## cubic Y2O3 (space group Ia-3), Zn on Y's site, on the Y site with 6 O neighbours at a mean 2.28 Å, net spin 1 μB at charge -2 and 0 μB at charge -3
HISS results
remark: it has rearranged away from the named sites; one charge is never the lowest (negative U); such values missed their lab check
optical ionization energy (vertical) for electron detrapping from charge -3: 2.08 eV

## α-alumina (space group R-3c), Zn_{Al}-H_{i}, net spin 0 μB at charge 0 and 1 μB at charge -1, in a metastable form at charge 0
DD-r2SCAN results
remark: one charge is never the lowest (negative U); such values missed their lab check
optical ionization energy (vertical) for electron detrapping from charge -1: 7.24 eV
vertical emission energy for radiative capture of a hole by the defect in charge state -1: 2.91 eV

## bixbyite indium oxide (space group Ia-3), Mg_{In}-V_{In}, on the In site with 6 O neighbours at a mean 2.18 Å and the In site with 6 O neighbours at a mean 2.19 Å, net spin 2 μB at charge 0 and 1 μB at charge -1
HISS results
remark: such values missed their lab check
optical ionization energy (vertical) for electron detrapping from charge -1: 3.11 eV

## wurtzite gallium nitride (space group P6_3mc), F_{N}-H_{i}, net spin 0 μB at charge +3 and 1 μB at charge +2
HISS results
remark: one charge is never the lowest (negative U); the pair isn't bound at some charges; such values missed their lab check
optical ionization energy (vertical) for electron detrapping from charge +2: 2.36 eV
vertical emission energy for radiative capture of a hole by the defect in charge state +2: 1.70 eV

## HZO (space group Pc), point defect Al_{Zr}, net spin 2 μB at charge +1 and 1 μB at charge 0
r2SCAN meta-GGA results
remark: the same atoms are lower as another defect; one charge would lose its carrier to a band; the host also self-traps holes; such energies were too low in their lab check
vertical optical ionization energy, hole to the valence band, initial charge state +1: 0.86 eV

## zinc-blende GaAs (space group F-43m), As on Ga's site next to a vacancy of Ga, net spin 0 μB at charge -1 and 1 μB at charge -2
HSE06 hybrid DFT results
remark: such energies were too low in their lab check
optical ionization energy (vertical) for electron detrapping from charge -2: 0.27 eV
vertical emission energy for radiative capture of a hole by the defect in charge state -2: 1.08 eV

## monoclinic hafnium oxide (space group P2_1/c), point defect Ni_{i}, net spin 1 μB at charge -1 and 0 μB at charge -2
HSE06 hybrid DFT results
remark: one charge is never the lowest (negative U); a lower electronic state was found; such energies were too low in their lab check
optical ionization energy (vertical) for electron detrapping from charge -2: 2.38 eV

## hexagonal lanthanum oxide (space group P-3m1), point defect Ti_{La}, net spin 0 μB at charge -1 and 1 μB at charge -2
DD-r2SCAN results
remark: the spin is unsure; a lower electronic state was found; such values missed their lab check
optical ionization energy (vertical) for electron detrapping from charge -2: 1.80 eV

## beta-gallium oxide (space group C2/m), point defect S_{O}, on the O site with 3 Ga neighbours at a mean 1.91 Å, net spin 1 μB at charge +3 and 0 μB at charge +2
DD-r2SCAN results
remark: one charge is never the lowest (negative U); the host also self-traps holes; such values missed their lab check
vertical optical ionization energy, hole to the valence band, initial charge state +3: 2.50 eV

## silicon-I, Au_{Si}-Si_{i}, net spin 0 μB at charge +1 and 1 μB at charge 0
r2SCAN meta-GGA results
remark: it has rearranged away from the named sites; one charge is never the lowest (negative U); such energies were too low in their lab check
optical ionization energy (vertical) for electron detrapping from charge 0: 0.29 eV
vertical emission energy for radiative capture of a hole by the defect in charge state 0: 0.49 eV

## alpha-quartz silica (space group P3_221), Hf_{Si}-Na_{i}, net spin 1 μB at charge 0 and 0 μB at charge -1
HSE06 hybrid DFT results
remark: one charge is never the lowest (negative U); a lower electronic state was found; such energies were too low in their lab check
optical ionization energy (vertical) for electron detrapping from charge -1: 4.97 eV
vertical emission energy for radiative capture of a hole by the defect in charge state -1: 2.85 eV

## anatase (titanium dioxide), point defect Cr_{Ti}, net spin 1 μB at charge +3 and 2 μB at charge +2
HISS results
remark: the same atoms are lower as another defect; the spin is unsure; the host also self-traps holes; such values missed their lab check
vertical optical ionization energy, hole to the valence band, initial charge state +3: 1.98 eV

## beta-Si3N4 (space group P63/m), Tc on Si's site, net spin 0 μB at charge -3 and 1 μB at charge -4, in a metastable form at charge -4
r2SCAN meta-GGA results
remark: one charge is never the lowest (negative U); an unsure charge correction; one charge would lose its carrier to a band; such energies were too low in their lab check
optical ionization energy (vertical) for electron detrapping from charge -4: 1.02 eV
vertical emission energy for radiative capture of a hole by the defect in charge state -4: 3.97 eV

## tetragonal rutile tin dioxide, point defect C_{O}, net spin 1 μB at charge +5 and 0 μB at charge +4, in a metastable form at charge +4
HSE06 hybrid DFT results
remark: it has rearranged away from the named sites; one charge is never the lowest (negative U); the same atoms are lower as another defect; an unsure charge correction; such energies were too low in their lab check
optical ionization energy (vertical) for electron detrapping from charge +4: 2.55 eV
vertical emission energy for radiative capture of a hole by the defect in charge state +4: 0.31 eV